| Formula | Space group | System | Method | Result |
|---|---|---|---|---|
| WCs4O5 | I4, tetragonal | - | DFT-r2SCAN | m_e* 0.55 m_e |
| Pt2PdNi3 | P2/m | on the lattice of Co2PdNi3 | DFT-r2SCAN | magnetic moment per atom 0.52 Bohr magnetons per atom |
| MoCaO4 | P4/nbm, tetragonal | - | MS-PBEl | median optical transition energy 7.529 eV |
| Co3Pt4Cu5 | P3m1 | -1.5% uniaxial strain along [11-20] | DFT-PBEsol | magnetic moment per atom 0.47 Bohr magnetons per atom |